Task: estimate the HSE06+D3 result for Ag2HgSnTeS3 (space group Cm).
Answer: net magnetization 0.00 μ_B/atom

Task: estimate the r²SCAN result for HfNbSi2SbSe (space group P4/nmm).
Answer: calculated density 8.03 g/cm^3, cohesive energy (E_coh) 5.30 eV atom⁻¹ and N(E_F) 0.16 per eV per atom